Computed values

DFT (r2SCAN) predicts that Ba4RhO6 (barium rhodium oxide) (I4/mmm) has a density of states N(E) averaged over approximately EF ± 0.4 eV of 0.356 states/eV per atom.

WC gives a gallium-for-aluminum substitution (site 1 of 2) in Mg2Al3B10 (magnesium aluminum boride) (P6/mmm) (16.7% Ga) a density of states N(E) averaged over approximately EF ± 0.4 eV of 0.122 states/eV per atom.